First-principles data

single He atom on free-standing single-layer 1H-WSe2 with a monovacancy in the upper Se plane, at the transition state for passing through by r²SCAN+rVV10 => perpendicular height above the median plane of the sheet -0.82 angstrom, distance to the defect center projected onto the sheet plane 1.78 angstrom, Bader effective charge of He -0.12 e, nearest-neighbour He(guest)–W(sheet) separation 1.77 angstrom, pore expansion (mean in-plane displacement of the nearest atoms away from the guest) 0.14 angstrom, displacement of the most displaced sheet atom 0.32 angstrom
amorphous multicomponent oxide with In, Ga and Zn cations in a mole ratio of 1:2:1, Zn atom (bonded to 3 O; 3.60 Å from the defect) at interstitial H (charge -1; as a hydroxyl; nearest metals Zn at 2.5 Å, Zn at 2.5 Å, Ga at 2.6 Å, Ga at 2.6 Å and Ga at 2.9 Å) by LAK on r²SCAN geometries (remark: such values missed their lab check; a learned potential made the glass; metals trap two of the electrons, and in HSE06 such forms are almost never as stable as charge +1; includes a lasting rearrangement of the glass) => C_Q(⁶⁷Zn) 52.2 MHz
HBr + bare rutile GeO2(110) system, coverage 0.93 per nm², reacted: split into Br (on Ge) and H (on O), 1 Br-H bond opened by r²SCAN+rVV10 (remark: not checked against measurements; depends on the slab's thickness) => reactive adsorption energy from the gas (negative if exothermic) -1.92 eV
diffusive transport of silver in the bulk of rhodium by RPBE (remark: the same calculation in r2SCAN missed its lab check) => relative energy of substitutional Ag, referenced to the most stable Ag state there 0.00 eV, energy of substitutional Ag paired with an Rh-site vacancy, relative to the lowest-energy Ag state there 1.50 eV
wurtzite GaN, point defect Mn_Ga, charge +2, 2 unpaired electrons, no free-carrier scattering, 1e20 defects/cm³, averaged over directions by HSE06 (partly with r²SCAN force constants) + T-matrix and Boltzmann transport (remark: the same calculation in r2SCAN missed its lab check on dopants that give free carriers; the defect's scattering is probably a little low; leaves out scattering by the defect's spin or reorientation; the change in the bonds probably reaches beyond the atoms calculated; from a small supercell, whose images affect the defect strongly) => lattice thermal conductivity κ_L at 300 K including only the force-constant perturbation of the defect 161 W/(m K)
H-covered Si0.5Ge0.5(100)(2×1) (two H per dimer, one on each atom), recoil ejection of SiH from the surface, kick 50° from the outward normal at a random open azimuth to the group SiH as a whole, which has 3 Si-Ge bonds to the surface and whose Si lies 1.47 Å below the highest atom, 1.22 nm² cell at 0 K by RPBE on r²SCAN geometries (remark: not checked against measurements) => energy cost of removing a neutral SiH group with both fragment and surface held rigid 5.66 eV
clean TiC(100), ordered monolayer of the carboxylic acid C13H26O2 (R-COOH → RCOO* + ½ H2, R = dodecyl), 3.57 molecules per nm², 1 per cell by BEEF-vdW on rev-vdW-DF2 geometries (remark: not checked against measurements) => per-molecule reaction energy ΔE_r (from the uncoated surface and gaseous reactant, ΔE_r < 0 favorable) -1.66 eV, WF of the uncoated surface 4.66 eV
amorphous multicomponent oxide with In, Ga and Zn cations in a mole ratio of 5:1:6, Zn atom (bonded to 4 O; 2.74 Å from the defect) at interstitial H (charge -1; as H on metal; nearest metals In at 1.8 Å, Ga at 2.2 Å, Zn at 2.6 Å, Zn at 2.7 Å and Ga at 2.9 Å) by LAK on r²SCAN geometries (remark: such values missed their lab check; a learned potential made the glass; usually not the lowest form at this charge) => C_Q(⁶⁷Zn) -25.3 MHz
TiGe2 (space group Fddd), glide on (011) with slip vector 1/2[01-1], between atomic planes 2.18 Å apart, axes b < a < c by LDA on r²SCAN geometries (remark: not checked against measurements) => γ_us (normal and lateral relaxation) 1401 mJ/m²
LaF3(0001), ligand transfer F* + MoO2Cl2 → Cl* + MoO2FCl, which hands Cl to a top La atom (originally bonded to 9 F), 1.33 nm² cell by HSE06-D3(BJ)//r²SCAN+rVV10 (remark: r2SCAN+rVV10 missed its lab check on barriers; a higher saddle may lie on the way; a lower path may exist) => activation energy E_a, referenced to the adsorbed state 0.20 eV, E_TS − E_separated reactants -1.25 eV
elementary step Al(CH3)2Cl* + NiCl2* → Al(CH3)2Cl2* + NiCl* on Al-terminated Ni2Al3(10-11) by rev-vdW-DF2 (remark: a lower path, on which other bonds change too, may exist) => Ni–Cl distance in the transition state, breaking bond 3.07 angstrom, Al-Cl separation at the saddle point for the nascent bond 3.38 angstrom, magnitude of the imaginary frequency at the transition state in the rigid-slab approximation 55 cm^-1, total net Bader charge of the adsorbed species in the TS geometry -3.11 e, ZPE difference between transition state and initial state 0.01 eV
amorphous In-Ga-Zn oxide (In:Ga:Zn = 5:1:3), Zn atom (bonded to 5 O; to 4 O without the defect; 2.56 Å from the defect) at interstitial H (charge -1; as a hydroxyl; nearest metals Zn at 2.6 Å, Zn at 2.6 Å, In at 2.6 Å, In at 2.6 Å and Ga at 2.7 Å) by r2SCAN (remark: such values missed their lab check; a learned potential made the glass; metals trap two of the electrons, and in HSE06 such forms are almost never as stable as charge +1; includes a lasting rearrangement of the glass) => C_Q(⁶⁷Zn) 11.6 MHz, electric-field-gradient (EFG) asymmetry η 0.82
bare WC(0001), ending in W, ordered monolayer of the thiol C18H38S (R-SH → RS* + ½ H2, R = octadecyl), 5.47 molecules per nm², 2 per cell by BEEF-vdW on rev-vdW-DF2 geometries (remark: this kind of calculation missed its lab check; such changes were mostly too negative) => change in work function after coating (Δφ) -2.38 eV
(101) surface of α-cristobalite SiO2 with a single-silanol density of 4.9 nm⁻², O atom (in C2H5Cl2HfO2; bonded to C and Hf; accepting an H bond from O) of the adsorbed product of the step O-HfCl3* + glycol → O-HfCl2(OCH2CH2OH)* + HCl (earlier: HfCl4 binds at O-H and loses Cl as HCl), coverage 0.61 per nm² by PBEsol ΔSCF on r²SCAN+rVV10 geometries (remark: not checked against measurements; the product may have lower forms) => core-level O 1s binding-energy shift (relative to O bonded to H and C in gaseous glycol, a mean over 2 such atoms) -1.39 eV
gas-phase abstraction W((CH3)3CN)2(N(CH3)2)2 + CH3 → W((CH3)3CN)2(CH3NCH2)(N(CH3)2) + CH4 by ωB97X-D3(BJ) => ΔS_rxn at 298 K and 1 bar 9.8 J/(mol K), zero-point energy difference (products minus reactants) 1.5 kJ/mol
gas-phase addition Mo((CH3)3CN)2(N(CH3)2)2 + BH3 → MoH(BH2NC(CH3)3)((CH3)3CN)(N(CH3)2)2 by transition-state theory with Eckart tunneling on ωB97M-V//ωB97X-D3(BJ) (remark: not checked against measurements; in ωB97M-V at 300 °C it's limited by collisions, so only an upper bound; overstated, as the saddle lies below the reactants; may be far slower at low pressure; the pair may be trapped as a complex) => log₁₀ of the rate coefficient in cm³ molecule⁻¹ s⁻¹ at 100 °C in the high-pressure limit -9.2, log₁₀ of the rate coefficient in cm³ molecule⁻¹ s⁻¹ at 200 °C in the high-pressure limit -9.2, log₁₀ of the rate coefficient in cm³ molecule⁻¹ s⁻¹ at 300 °C in the high-pressure limit -9.2, log₁₀ of the rate coefficient in cm³ molecule⁻¹ s⁻¹ at 400 °C in the high-pressure limit -9.4
initially bare Cu(111), then modified (added O: 9.1 per nm²), recoil ejection of Cu from the surface, kick along the outward normal to the Cu atom, which has 6 Cu-Cu and 2 Cu-O bonds to the surface and lies 0.75 Å below the highest atom, 0.66 nm² cell at 0 K, one trajectory after a recoil of 7.825 eV by r²SCAN molecular dynamics (remark: may be off, as the trajectory didn't conserve energy well) => atomic-sphere magnetic moment of the Cu at t = 10.52 fs 0.00 μB, atomic-sphere magnetic moment of the Cu at t = 22.64 fs 0.00 μB, atomic-sphere magnetic moment of the Cu at t = 36.05 fs 0.00 μB, atomic-sphere magnetic moment of the Cu at t = 48.67 fs 0.00 μB, atomic-sphere magnetic moment of the Cu at t = 66.07 fs 0.00 μB, atomic-sphere magnetic moment of the Cu at t = 87.07 fs 0.11 μB
hydroxylated anatase TiO2(001), with 4.7 terminal OH per nm², C atom (in C6H18N3O3Ti; bonded to 2 H, N and O) of the adsorbed product of the step O-Ti(NMe2)3* + O3 → O-Ti(NMe2)2(NMeCH2-OOOH)* (earlier: Ti(NMe2)4 binds at O-H and loses NMe2 as HNMe2), coverage 0.78 per nm² by PBEsol ΔSCF on r²SCAN+rVV10 geometries (remark: its lab check passed, but had no case like this; the real surface's full reconstruction is left out; the product may have lower forms) => C 1s core-level binding energy (CLBE, from the surface's pre-adsorption vacuum level, aligned to one measured peak) 291.93 eV
HMe-amd adsorbed on Al/Cu-terminated θ-CuAl2(101), HMe-amd: N,N'-dimethylacetamidine by rev-vdW-DF2 (remark: this method missed its lab check on binding energies) => harmonic Gibbs free energy of adsorption at 10 Pa and 200 °C -0.11 eV, harmonic Gibbs free energy of adsorption at 10 Pa and 300 °C 0.17 eV, harmonic Gibbs free energy of adsorption at 10 Pa and 400 °C 0.44 eV
[Co(H2O)6]²⁺ + C7H5N2⁻ = [Co(C7H6N2)(OH)(H2O)3]⁺ + 2 H2O (aqueous), ligand, in any protonation state: benzimidazole by ωB97M-V/C-PCM//B3LYP-D4 with no outer waters (remark: the same calculation in ωB97M-V/SMD missed its lab check) => decadic logarithm of the complexation constant at 25 °C 11.8
Ce-doped polar orthorhombic HfO2 (Pca2₁) with Ce on 6.25% of cation sites, clamped to the polar phase's (001) plane at +3% biaxial strain, in its own lowest orientation, one quasi-random Hf30Ce2O64 cell by r2SCAN (remark: not checked against measurements) => short lattice constant of the pseudocubic cell 4.980 angstrom, intermediate pseudo-cubic cell parameter 5.210 angstrom, longest pseudocubic axis 5.426 angstrom
Al3Hf (space group I4/mmm), suspended (001)-oriented film, 2.88 nm in thickness,, D022 structure, 13 atomic layers, both faces Al-terminated, 300 K, current along [110] by PBEsol + non-self-consistent spin-orbit coupling on rescaled r²SCAN geometries (remark: not checked against measurements) => width-normalised ballistic conductance for a chemical potential shift of -0.2 eV 14.2 G₀/nm, width-normalised ballistic conductance for a chemical potential shift of -0.1 eV 14.1 G₀/nm, width-normalised ballistic conductance for a chemical potential shift of +0.1 eV 13.8 G₀/nm, width-normalised ballistic conductance for a chemical potential shift of +0.2 eV 13.3 G₀/nm
decomposition of adsorbed Pt(acac)2 to adsorbed Pt(CH3C(O)CHC(CH2)O)(acac) and adsorbed atomic hydrogen on Pt(111), acac: acetylacetonate by rev-vdW-DF2 (remark: this method missed its lab check) => forward activation barrier from the adsorbed reactant 0.69 eV, E_TS relative to the gas-phase reactant -1.77 eV
Pca2₁ ZrO2 with 12.5% Al on cation sites, compensated by vacancies on 3.12% of O sites, clamped to the polar phase's (001) plane at +2% biaxial strain, in its own lowest orientation, one quasi-random Zr28Al4O62 cell by r²SCAN+rVV10 (remark: not checked against measurements; the best-oriented polar phase is strongly distorted) => short lattice constant of the pseudocubic cell 4.972 angstrom, intermediate pseudo-cubic cell parameter 5.127 angstrom, longest pseudocubic axis 5.348 angstrom
splitting of surface-bound SiH2I2 into adsorbed SiH2I and one iodine adatom on the silicon-terminated (112) face of tetragonal MoSi2 precovered with 14.5 fluorine atoms per square nanometer, 1.24 nm² cell by r²SCAN+rVV10//rev-vdW-DF2 (remark: the same calculation in rev-vdW-DF2 missed its lab check on clean surfaces' barriers; the surface itself rearranges; an adsorbed state may be short-lived; the layer has a lower arrangement that the search missed; the layer rearranges into a higher form than its reference, and a lower one may exist; may include a further rebuilding of the surface; only an estimate, as no saddle converged) => forward activation barrier from the adsorbed reactant 5.16 eV
m-ZrO2, Ga_Zr-Nb_Zr complex, in its lowest form at each charge by r2SCAN (remark: the pair may not be bound; not checked against measurements) => defect relaxation volume in charge state -2 at E_F = E_VBM 0.6 Å^3, relaxation volume of the defect with charge -2, electron chemical potential at the CBM 0.3 Å^3
amorphous In-Ga-Zn oxide (In:Ga:Zn = 1:1:4), 12 O atoms (those within 4 Å of the defect) at an O vacancy (charge +2; the missing O was bonded to 1 Ga and 2 Zn; nearest metals Zn at 2.1 Å, Zn at 2.3 Å, Ga at 2.9 Å, Zn at 3.1 Å and Zn at 3.2 Å) by r2SCAN (remark: not checked against measurements; a learned potential made the glass; without the cell's charged background, about 0.2 eV higher per unit of positive charge) => average initial-state O 1s BE shift vs. the same atoms in the defect-free cell 0.15 eV
a-InGaO (In:Ga = 3:1), O atom (bonded to 3 In and 1 Ga; 3.26 Å from the defect) at interstitial H (charge +1; as a hydroxyl; nearest metals In at 2.4 Å, In at 2.6 Å, In at 2.6 Å, In at 2.8 Å and In at 2.9 Å) by r2SCAN (remark: such values missed their lab check; a learned potential made the glass) => ¹⁷O quadrupolar coupling constant C_Q -2.40 MHz, electric-field-gradient (EFG) asymmetry η 0.81
hydrogen-passivated Si(100)-2×1 surface with a single H on every dimer atom, surface Si atom (bonded to 3 Si, and to Cu of the adsorbate; 0.1 Å below the adsorbate-free surface's top heavy atom) beside the adsorbed product of the step Si-H* + Cu(hfac)2 → Si-Cu(hfac)* + Hhfac, coverage 0.85 per nm² by r²SCAN ΔSCF on r²SCAN+rVV10 geometries (remark: its lab check passed, but had no case like this; the product may have lower forms) => Si 2p3/2 core-level binding energy (CLBE, from the surface's pre-adsorption vacuum level, aligned to one measured peak) 103.87 eV, Si 2p3/2 binding energy shift relative to the substrate peak 0.02 eV, initial-state Si 2p3/2 chemical shift referenced to the substrate signal 0.11 eV, final-state relaxation term in BE(Si 2p3/2) − BE(substrate Si 2p3/2) -0.09 eV
sinoite (Si2N2O), point defect Cr_Si, charge 0, spin 1, about C1 symmetry, nucleus: N with 2 Si at 1.71 Å and 1 Cr at 1.83 Å, 1.83 Å from the atom with the most spin by HSE06 => p-projected spin magnetization within the atom's PAW sphere -0.005 electrons
single vanadium adatom on suspended monolayer PtSe2 (1T polytype) without defects by RPBE on r²SCAN+rVV10 geometries (remark: the same calculation in r2SCAN+rVV10 missed its lab check; at its deepest site the atom has taken the place of one Pt, which it pushed off) => E_sheet + E_free atom − E_sheet+atom at the most stable site 3.97 eV
Si-Si bond-breaking attack of HF2⁻(aq) on the SiH(SiH3)2-SiH3 cluster model of silicon, 6 further explicit waters, etchant at 1 mol/L, associative path by ωB97M-V/C-PCM//B3LYP-D4 (remark: this method missed its lab check) => Gibbs energy change ΔG for forming the prereaction complex from the separated reactants at 25 °C 37.3 kJ/mol, ΔG of TS1 for Si-F bond formation at 25 °C with respect to the separate reactants 84.3 kJ/mol, G_rel of the 1st intermediate (adduct, T = 25 °C, referenced to separated reactants) 72.0 kJ/mol, free energy of intermediate 2, with the bond cleaved and a new group on the centre, relative to the isolated reactants at 25 °C 116.9 kJ/mol, Gibbs energy ΔG of transition state 3 (involving 2 hydrogen transfers) at 25 °C referenced to the reactants at infinite separation 127.5 kJ/mol, ΔG(separated reactants → product complex) at 25 °C -39.8 kJ/mol